Simulation summary

DFT-PBE predicts that the GaAlPSb(11-20) surface (R3m, No. 160) (t_film = 4.1 Å) has an E_vac − E_CBM of 4.06 eV. PBE+D2 gives the (10-10) facet of aluminium nitride (AlN) (t_film = 8.1 Å) an E_vac − E_CBM of 3.09 eV. When AlN (wurtzite, P63mc) is measured, the electron affinity is 1.9 eV (298 K). r²SCAN+D3(BJ)-ATM predicts that the Sc2AlInN4(010) surface (Cm, No. 8) (t_film = 7.8 Å) has an E_vac − E_CBM of 3.35 eV. WC predicts that the (100) facet of rutile (titania) (t_film = 9.3 Å) has an E_vac − E_CBM of 5.21 eV. In experiments on TiO2 (rutile, P42/mnm), the electron affinity is 3.9 eV (approximate). DFT-PBE predicts that the MoCoSi(110) surface (F-43m, No. 216) (t_film = 7.8 Å) has an E_vac − E_CBM of 4.70 eV. DFT-PBE gives the Ga2AlSbAs2(010) surface (Imm2, No. 44) (t_film = 18.8 Å) an E_vac − E_CBM of 4.13 eV. DFT-PBE predicts that a thin (110)-oriented layer of indium(III) arsenide (InAs) (about 13 Å thick, with antimony in place of the outermost arsenic) has an E_vac − E_CBM of 4.09 eV. DFT-PBEsol predicts that the (100) surface of Al3N2As (Imm2) (8.2 Å film) has an E_vac − E_CBM of 3.84 eV. revTPSS gives the Mg4CdS5(11-20) surface (R3m, No. 160) (t_film = 4.1 Å) an E_vac − E_CBM of 3.20 eV. SCAN predicts that the (11-20) facet of yttrium monoaluminate (YAlO3) (R-3c, No. 167) (t_film = 10.6 Å) has an E_vac − E_CBM of 2.21 eV. HSE06@PBE gives the GaAlN2(110) surface (P4/mmm, No. 123) (t_film = 8.3 Å) an E_vac − E_CBM of 3.02 eV. DFT-PBEsol predicts that the (11-20) facet of trilithium arsenide (Li3As) (P6/mmm, No. 191) (t_film = 9.0 Å) has an E_vac − E_CBM of 2.98 eV. DFT-r2SCAN predicts that the (10-10) facet of cadmoselite (cadmium(II) selenide) (t_film = 3.8 Å) has an E_vac − E_CBM of 3.78 eV. As measured, CdSe (P63mc) has an electron affinity of 4.95 eV (approximate value). DFT (LDA) predicts that the (11-20) facet of zinc silicon nitride (ZnSiN2) (P3m1, No. 156) (t_film = 6.2 Å) has an E_vac − E_CBM of 4.47 eV. DFT-PBEsol predicts that the (100) surface of LaZnSbO (P4/nmm) (8.4 Å film) has an E_vac − E_CBM of 2.49 eV. DFT-PBEsol gives the Nb2AsP(010) surface (Imm2, No. 44) (t_film = 3.4 Å) an E_vac − E_CBM of 4.95 eV.